DFT (r2SCAN) run on Ge-doped cubic SrTiO3 (Pm-3m) with 3.7% of the Ti sites substituted (6.2×10²⁰ cm⁻³), periodic array of neutral dopants, at the undoped r2SCAN lattice, no spin-orbit coupling (remark: the same calculation in HSE06 missed its lab check) finished: calculated change in the gap between the host-like VBM and CBM on doping = 0.015 eV
HSE06 on r2SCAN geometries run on InGaZnO4 (space group R3m) doped with 1.4×10²¹ cm⁻³ Te on 11.1% of the In sites, crystal with Ga and Zn in separate layers, periodic array of neutral dopants, at the undoped r2SCAN lattice, site symmetry m, no spin-orbit coupling (remark: this method missed its lab check; another form is close in energy, and other methods may prefer it) finished: calculated change in the gap between the host-like VBM and CBM on doping = 0.135 eV
HSE06 on r2SCAN geometries run on bulk AlAs (F-43m) in which 3.12% of the aluminum sites are occupied by magnesium (impurity density 6.8×10²⁰ cm⁻³), periodic array of neutral dopants, at the undoped r2SCAN lattice, no spin-orbit coupling (remark: this method missed its lab check) finished: calculated change in the gap between the host-like VBM and CBM on doping = -0.046 eV
LAK on r2SCAN+rVV10 geometries run on γ-InSe:Cl (R3m) with 2% of Se replaced by Cl (3.4 × 10^20 cm^-3), bulk layered crystal, periodic array of neutral dopants, site beside 3 In (in its layer's upper half, along z), at the undoped r2SCAN+rVV10 lattice, no spin-orbit coupling (remark: the same calculation in HSE06 missed its lab check) finished: calculated change in the gap between the host-like VBM and CBM on doping = -0.031 eV
DFT (r2SCAN) run on In-doped GaN (P63mc, 2.78% of Ga sites substituted, 1.2×10²¹ cm⁻³), periodic array of neutral dopants, at the undoped r2SCAN lattice, no spin-orbit coupling (remark: the same calculation in HSE06 missed its lab check) finished: calculated change in the gap between the host-like VBM and CBM on doping = -0.052 eV
LAK on r2SCAN geometries run on ZnSe (space group F-43m) doped with Br to 1.4×10²¹ cm⁻³ (6.25% substitution of Se), periodic array of neutral dopants, at the undoped r2SCAN lattice, no spin-orbit coupling (remark: the same calculation in HSE06 missed its lab check) finished: calculated change in the gap between the host-like VBM and CBM on doping = -0.006 eV
HSE06 on r2SCAN geometries run on cubic BN (F-43m) with Ge on 3.12% of the B sites (2.7×10²¹ cm⁻³), periodic array of neutral dopants, at the undoped r2SCAN lattice, no spin-orbit coupling (remark: this method missed its lab check) finished: calculated change in the gap between the host-like VBM and CBM on doping = -0.251 eV
DFT (r2SCAN) run on bulk BAs (F-43m) in which 1.56% of the boron sites are occupied by carbon (impurity density 5.7×10²⁰ cm⁻³), periodic array of neutral dopants, at the undoped r2SCAN lattice, no spin-orbit coupling (remark: the same calculation in HSE06 missed its lab check; its carriers are neither clearly free nor bound) finished: calculated change in the gap between the host-like VBM and CBM on doping = -0.045 eV
TASK on r2SCAN geometries run on bulk InSb (F-43m) in which 3.12% of the antimony sites are occupied by selenium (impurity density 4.5×10²⁰ cm⁻³), periodic array of neutral dopants, at the undoped r2SCAN+rVV10 lattice, no spin-orbit coupling (remark: the same calculation in HSE06 missed its lab check) finished: calculated change in the gap between the host-like VBM and CBM on doping = -0.101 eV
DFT (r2SCAN) run on bulk SiGe (F-43m) in which 1.56% of the silicon sites are occupied by lead (impurity density 3.7×10²⁰ cm⁻³), ordered alloy, periodic array of neutral dopants, at the undoped r2SCAN lattice, no spin-orbit coupling (remark: the same calculation in HSE06 missed its lab check) finished: calculated change in the gap between the host-like VBM and CBM on doping = -0.035 eV
HSE06 on r2SCAN geometries run on Zn2SnO4 (P4122) doped with 1.5×10^21 cm^-3 Hf on Sn sites (12.5% substitution), periodic array of neutral dopants, at the undoped r2SCAN lattice, no spin-orbit coupling (remark: this method missed its lab check) finished: calculated change in the gap between the host-like VBM and CBM on doping = 0.158 eV
HSE06 on r2SCAN geometries run on α-Ga2O3 (R-3c) with Sn on 3.12% of the Ga sites (1.3×10²¹ cm⁻³), periodic array of neutral dopants, at the undoped r2SCAN lattice, no spin-orbit coupling (remark: this method missed its lab check) finished: calculated change in the gap between the host-like VBM and CBM on doping = -0.192 eV